## BaCaCu2Si2 (P-3m1), (11-20) surface, 6.1 Å film
AM05 results
density of states N(E) averaged over approximately EF ± 0.2 eV: 0.912 states/eV per atom